Im-3m Cs(100)/P2_1/c Pb2O3(10-1) junction / r²SCAN+rVV10 (remark: this method failed a lab check: work of separation) / work of separation W_sep 1.59 J m⁻²
substitutional Bi on the N site at the In0.25Ga0.75N/GaN(0001) interface, sheet concentration of 2.85×10¹⁴ atoms/cm² / DFT-HSE06 / ΔE_seg (GaN bulk → interface) -0.66 eV / ΔE_seg (In0.25Ga0.75N bulk → interface) -0.07 eV / dopant energy in bulk In0.25Ga0.75N relative to bulk GaN -0.59 eV
KNbO3–KNb0.5Ta0.5O3 heterointerface (substrate: SrTiO3(001)) / a dielectric-dependent hybrid with spin–orbit coupling / hole barrier from KNbO3 into KNb0.5Ta0.5O3 0.091 eV / calculated bandgap of KNbO3 2.983 eV / calculated bandgap of KNb0.5Ta0.5O3 3.378 eV
amorphous Hf0.9Sc0.1O1.95/4H-SiC / dielectric-dependent PBE0 (remark: a learned potential made the glass) / calculated energy gap of the insulator 6.060 eV
TiPt3/SiGe(110) Schottky contact / DFT-r2SCAN / interface energy per unit area 0.15 J m⁻²
P4/mmm TaRu(101)/F-43m CdSe(110) junction / r²SCAN+rVV10 / shortest distance across the interface 2.58 Å / interface dipole barrier 0.23 eV
C2/m As2Te3(001)/P6_3/mmc GaS(0001) junction / r²SCAN+rVV10 / work of separation W_sep 0.21 J m⁻² / shortest distance across the interface 3.36 Å / interface dipole barrier 0.09 eV
P6_3/mmc Nb2AlC(0001)/Fm-3m Co2MnSi(111) junction / r²SCAN+rVV10 / work of separation W_sep 4.91 J m⁻² / shortest distance across the interface 2.28 Å / ΔΦ (Nb2AlC relative to Co2MnSi) 1.03 eV
Fm-3m CoSi2(111) on Pm-3n Nb3Te(111) / r²SCAN+rVV10 / work of separation W_sep 3.73 J m⁻² / shortest distance across the interface 2.54 Å / ΔΦ (CoSi2 relative to Nb3Te) 1.59 eV
Cu3Au(111) on CoSi2(110) (fluorite structure) / r²SCAN+rVV10 / work of separation W_sep 3.06 J m⁻² / work of adhesion (limited to the metal's work of cohesion) 3.06 J m⁻² / contact angle 28 degrees / interfacial separation 2.02 Å
P4/mmm MnPt(101) on C2/c CaGa4O7(100) / r²SCAN+rVV10 (remark: this method failed a lab check: work of separation) / work of separation W_sep 1.81 J m⁻²
amorphous Sc0.9Al0.1O1.5/ML MoS2 / dielectric-dependent PBE0 (remark: a learned potential made the glass; this method failed its lab check) / calculated energy gap of the insulator 5.960 eV
bilayer with GaSe on top of HfNCl / r²SCAN+rVV10 / interlayer adhesion energy 12.35 meV/Å^2 / interlayer spacing 3.525 Å / interfacial dipole step ΔV 0.056 eV
Re/Ge(001) Schottky contact / DFT-r2SCAN / interface energy per unit area 1.55 J m⁻²
Ni3Lu gate on amorphous HfO2 / r²SCAN with HSE06 band edges (remark: a learned potential made the glass; doubtful) / p-type SBH 4.111 eV
P-3m1 Mg3Sb2(0001)/Fd-3m Si(111) junction / r²SCAN+rVV10 / shortest distance across the interface 2.62 Å
P6/mmm TaB2(10-12)/P3_121 Se(10-10) junction / r²SCAN+rVV10 / shortest distance across the interface 1.99 Å / interface dipole barrier -0.49 eV
amorphous Zr0.8Al0.2O1.38N0.35/GaN / r²SCAN with hybrid band edges (remark: a learned potential made the glass) / hole barrier from GaN into Zr0.8Al0.2O1.38N0.35 0.302 eV
Pm-3m ZrRu(100) on Fm-3m Cs2SnCl6(100) / r²SCAN+rVV10 (remark: this method failed a lab check: work of separation) / work of separation W_sep 0.49 J m⁻²
P6/mmm SrPd5(0001)/P6_3/mmc MoS2(0001) junction / r²SCAN+rVV10 (remark: this method failed a lab check: work of separation) / work of separation W_sep 1.74 J m⁻²
Pm-3m Sc3InN(110) on I4/mmm Pr2O2Te(103) / r²SCAN+rVV10 / shortest distance across the interface 1.99 Å / interface dipole barrier 0.19 eV
ScSi/Si(001) Schottky contact, with W segregated at the interface / DFT-r2SCAN / interface energy per unit area 1.11 J m⁻²
Fm-3m GdSb(100)/Fd-3m TiW(100) [bcc (100)] junction / r²SCAN+rVV10 / work of separation W_sep 2.69 J m⁻² / shortest distance across the interface 2.92 Å / ΔΦ (GdSb relative to TiW) 0.27 eV
a-SiO2/mostly crystalline HfO2 interface with a 50/50 Al/W mixed-oxide layer / r²SCAN with HSE06's opening (remark: a learned potential made the glass) / calculated Eg(slab) 4.000 eV